DFT results

## TiNiAuZn in F-43m
DFT (r2SCAN) results
electrons per atom (filled shells, Zn 3d): 10
band centre from the Fermi level (filled shells, Zn 3d): -7.58 eV

## BiCuNiO4 in Imma
r2SCAN+U results
electrons per atom (filled shells, Bi 6s): 1.2
band centre from the Fermi level (filled shells, Bi 6s): -10.08 eV
electrons per atom (filled shells, Bi 6p): 1.1
band centre from the Fermi level (filled shells, Bi 6p): -5.65 eV
electrons per atom (filled shells, Cu 3d): 9.7
band centre from the Fermi level (filled shells, Cu 3d): -1.04 eV

## Cs3AsTe3 in C2/m
r2SCAN+rVV10 results
electrons per atom (filled shells, Cs 5p): 6.0
band centre from the valence band top (filled shells, Cs 5p): -8.72 eV
electrons per atom (filled shells, As 4s): 1.8
band centre from the valence band top (filled shells, As 4s): -10.62 eV
electrons per atom (filled shells, As 4p): 3.1
band centre from the valence band top (filled shells, As 4p): -3.37 eV

## CaBi2PtO6 in R3
DFT (r2SCAN) results
electrons per atom (filled shells, Bi 6s): 1.8
band centre from the valence band top (filled shells, Bi 6s): -9.29 eV
electrons per atom (filled shells, Bi 6p): 1.4
band centre from the valence band top (filled shells, Bi 6p): -4.02 eV
electrons per atom (filled shells, Pt 5d): 7.6
band centre from the valence band top (filled shells, Pt 5d): -3.81 eV

## LiSnRuO4 in Imma
DFT (r2SCAN) results
electrons per atom (filled shells, O 2p): 5.0
band centre from the Fermi level (filled shells, O 2p): -4.66 eV

## La2TaIr4Ge3 in P-4m2
DFT (r2SCAN) results
electrons per atom (filled shells, La 5d): 2.2
band centre from the Fermi level (filled shells, La 5d): -2.78 eV
electrons per atom (filled shells, La 4f): 0.2
band centre from the Fermi level (filled shells, La 4f): -2.09 eV
electrons per atom (filled shells, Ta 5d): 3.8
band centre from the Fermi level (filled shells, Ta 5d): -3.00 eV

## Ca2FePdN in P4/mmm
DFT (r2SCAN) results
electrons per atom (filled shells, Fe 3d): 6.5
band centre from the Fermi level (filled shells, Fe 3d): -2.71 eV
electrons per atom (filled shells, Pd 4d): 9.7
band centre from the Fermi level (filled shells, Pd 4d): -2.54 eV
electrons per atom (filled shells, N 2p): 4.6
band centre from the Fermi level (filled shells, N 2p): -3.98 eV

## Au6Zn2Ga in C2/m
DFT (r2SCAN) results
electrons per atom (filled shells, Au 5d): 9.7
band centre from the Fermi level (filled shells, Au 5d): -4.88 eV
electrons per atom (filled shells, Zn 3d): 10
band centre from the Fermi level (filled shells, Zn 3d): -7.85 eV
electrons per atom (filled shells, Ga 4s): 1.5
band centre from the Fermi level (filled shells, Ga 4s): -7.00 eV

## YBi2MnO6 in P1
r2SCAN+U results
electrons per atom (filled shells, Mn 3d): 4.9
band centre from the valence band top (filled shells, Mn 3d): -3.40 eV
electrons per atom (filled shells, O 2p): 5.0
band centre from the valence band top (filled shells, O 2p): -2.70 eV

## ScPtSi in P-6m2
DFT (r2SCAN) results
electrons per atom (filled shells, Sc 3d): 1.9
band centre from the Fermi level (filled shells, Sc 3d): -2.74 eV
electrons per atom (filled shells, Pt 5d): 9.0
band centre from the Fermi level (filled shells, Pt 5d): -4.11 eV
electrons per atom (filled shells, Si 3p): 3.1
band centre from the Fermi level (filled shells, Si 3p): -3.78 eV

## Bi2MgMnS4Br2 in C2/m
DFT (r2SCAN) results
electrons per atom (filled shells, Bi 6s): 1.9
band centre from the valence band top (filled shells, Bi 6s): -10.52 eV
electrons per atom (filled shells, Bi 6p): 2.2
electrons per atom (filled shells, Mn 3d): 5.3
band centre from the valence band top (filled shells, Mn 3d): -2.74 eV
electrons per atom (filled shells, S 3p): 4.8

## RbK2SbBr8 in P-1
r2SCAN+rVV10 results
electrons per atom (filled shells, Rb 4p): 6.0
band centre from the valence band top (filled shells, Rb 4p): -9.83 eV
electrons per atom (filled shells, K 3p): 6.0
band centre from the valence band top (filled shells, K 3p): -12.39 eV
electrons per atom (filled shells, Sb 5s): 1.5
band centre from the valence band top (filled shells, Sb 5s): -9.83 eV

## RaIn2F8 in C2/m
DFT (r2SCAN) results
electrons per atom (filled shells, In 5s): 0.5
band centre from the valence band top (filled shells, In 5s): -4.47 eV
electrons per atom (filled shells, In 5p): 0.5
band centre from the valence band top (filled shells, In 5p): -2.91 eV
electrons per atom (filled shells, F 2p): 5.7
band centre from the valence band top (filled shells, F 2p): -1.67 eV

## Ca5GeSi2 in I4/mcm
DFT (r2SCAN) results
electrons per atom (filled shells, Ge 4s): 1.7
band centre from the Fermi level (filled shells, Ge 4s): -7.46 eV
electrons per atom (filled shells, Ge 4p): 4.3
band centre from the Fermi level (filled shells, Ge 4p): -1.15 eV
electrons per atom (filled shells, Si 3p): 4.1
band centre from the Fermi level (filled shells, Si 3p): -1.53 eV

## Ru2TaSn in I4/mmm
DFT (r2SCAN) results
electrons per atom (filled shells, Sn 5p): 2.7
band centre from the Fermi level (filled shells, Sn 5p): -4.71 eV

## ordered CoAs0.25P0.75 in Pm
DFT (r2SCAN) results
electrons per atom (filled shells, P 3p): 3.6
band centre from the Fermi level (filled shells, P 3p): -5.36 eV

## Sr5AuP in P2_1/m
DFT (r2SCAN) results
electrons per atom (filled shells, Au 5d): 9.9
band centre from the Fermi level (filled shells, Au 5d): -4.63 eV
electrons per atom (filled shells, P 3p): 5.0
band centre from the Fermi level (filled shells, P 3p): -2.08 eV

## Y6CSe2 in P2_1/c
r2SCAN+rVV10 results
electrons per atom (filled shells, Y 4d): 2.1
band centre from the Fermi level (filled shells, Y 4d): -1.94 eV
electrons per atom (filled shells, C 2p): 3.3
band centre from the Fermi level (filled shells, C 2p): -2.46 eV
electrons per atom (filled shells, Se 4p): 4.5
band centre from the Fermi level (filled shells, Se 4p): -5.02 eV

## Ca2Ag4Zn3Al in P-4m2
DFT (r2SCAN) results
electrons per atom (filled shells, Ag 4d): 9.9
band centre from the Fermi level (filled shells, Ag 4d): -5.30 eV
electrons per atom (filled shells, Zn 3d): 10
band centre from the Fermi level (filled shells, Zn 3d): -7.56 eV
electrons per atom (filled shells, Al 3p): 3.0
band centre from the Fermi level (filled shells, Al 3p): -2.70 eV

## Ba2Cu4GaGe3 in P-4m2
DFT (r2SCAN) results
electrons per atom (filled shells, Ga 4p): 2.4
band centre from the Fermi level (filled shells, Ga 4p): -2.77 eV
electrons per atom (filled shells, Ge 4s): 1.6
band centre from the Fermi level (filled shells, Ge 4s): -8.24 eV
electrons per atom (filled shells, Ge 4p): 3.4
band centre from the Fermi level (filled shells, Ge 4p): -2.42 eV

## MnRhAs2 in P-3m1
DFT (r2SCAN) results
electrons per atom (filled shells, As 4p): 3.7
band centre from the Fermi level (filled shells, As 4p): -3.86 eV

## Sr2Mg3Au6 in R-3c
DFT (r2SCAN) results
electrons per atom (filled shells, Au 5d): 9.8
band centre from the Fermi level (filled shells, Au 5d): -4.71 eV

## C38H32F2N2Si2 in P-1
r2SCAN+rVV10 results
electrons per atom (filled shells, N 2p): 3.1
band centre from the valence band top (filled shells, N 2p): -4.13 eV
electrons per atom (filled shells, H 1s): 0.7
band centre from the valence band top (filled shells, H 1s): -5.41 eV
electrons per atom (filled shells, Si 3p): 1.4
band centre from the valence band top (filled shells, Si 3p): -4.21 eV

## TiSnBi in Fddd
DFT (r2SCAN) results
electrons per atom (filled shells, Bi 6s): 1.8
band centre from the Fermi level (filled shells, Bi 6s): -11.22 eV
electrons per atom (filled shells, Bi 6p): 3.2
band centre from the Fermi level (filled shells, Bi 6p): -3.12 eV

## ordered Cs0.5Rb0.5PdO2 in Amm2
DFT (r2SCAN) results
electrons per atom (filled shells, O 2p): 4.9
band centre from the Fermi level (filled shells, O 2p): -3.03 eV

## Co2Ti3V(PO4)6 in P1
r2SCAN+U results
electrons per atom (filled shells, Co 3d): 7.2
band centre from the valence band top (filled shells, Co 3d): -4.22 eV
electrons per atom (filled shells, Ti 3d): 1.9
band centre from the valence band top (filled shells, Ti 3d): -5.82 eV
electrons per atom (filled shells, V 3d): 3.1
band centre from the valence band top (filled shells, V 3d): -2.97 eV

## PtTeCl2 in P2_1/m
r2SCAN+rVV10 results
electrons per atom (filled shells, Pt 5d): 8.8
band centre from the valence band top (filled shells, Pt 5d): -2.57 eV
electrons per atom (filled shells, Te 5s): 1.9
band centre from the valence band top (filled shells, Te 5s): -10.97 eV
electrons per atom (filled shells, Te 5p): 3.5
band centre from the valence band top (filled shells, Te 5p): -3.62 eV

## Pr3Cu4Sn4 in Immm
DFT (r2SCAN) results
electrons per atom (filled shells, Pr 5d): 2.3
band centre from the Fermi level (filled shells, Pr 5d): -2.15 eV
electrons per atom (filled shells, Cu 3d): 9.7
band centre from the Fermi level (filled shells, Cu 3d): -2.87 eV
electrons per atom (filled shells, Sn 5s): 1.4
band centre from the Fermi level (filled shells, Sn 5s): -7.56 eV

## ZrTi2PdO in I4/mcm
DFT (r2SCAN) results
electrons per atom (filled shells, Zr 4d): 3.0
band centre from the Fermi level (filled shells, Zr 4d): -2.47 eV
electrons per atom (filled shells, Ti 3d): 2.8
band centre from the Fermi level (filled shells, Ti 3d): -1.79 eV
electrons per atom (filled shells, Pd 4d): 9.1
band centre from the Fermi level (filled shells, Pd 4d): -4.05 eV

## Zn2SnF6 in P-31m
DFT (r2SCAN) results
electrons per atom (filled shells, F 2p): 5.7
band centre from the valence band top (filled shells, F 2p): -4.35 eV

## Na2PbNp3S8 in R3m
r2SCAN+rVV10 results
electrons per atom (filled shells, S 3p): 4.6
band centre from the valence band top (filled shells, S 3p): -2.17 eV

## NiH2P2O6·6H2O in P2_1/c
r2SCAN+U+rVV10 results
electrons per atom (filled shells, Ni 3d): 8.2
band centre from the valence band top (filled shells, Ni 3d): -1.67 eV
electrons per atom (filled shells, H 1s): 0.4
band centre from the valence band top (filled shells, H 1s): -7.07 eV
electrons per atom (filled shells, P 3p): 1.5
band centre from the valence band top (filled shells, P 3p): -5.47 eV